DFT results

Formula  Symmetry  Theory  Remark  Net magnetic moment [μB/atom]
NbTeSe4  Cmc21  optB86b-vdW  -  0.00
NiLuC2  No. 38  r²SCAN+rVV10  -  0.00
AlSr2SbO6  No. 225  r²SCAN+rVV10  -  0.00
CsCl-type thallium bromide  No. 221  r²SCAN+rVV10  -  0.00
Zr2VAs2  I4/mmm  r²SCAN+rVV10  -  0.00
SiOS  No. 19  r²SCAN+rVV10  -  0.00
Ni5Be  P2/m  r²SCAN  the magnetic order is undecided  0.46
WAlGaO6  No. 113  r²SCAN+rVV10  -  0.00
Ag2BeCl4  Fd-3m  PBE0  -  0.00
SnAgY  No. 186  r²SCAN  -  0.00
U2N2ICl  No. 99  r²SCAN+rVV10  the magnetic order is undecided  0.67
Ni2CaSi2  No. 139  r²SCAN  -  0.00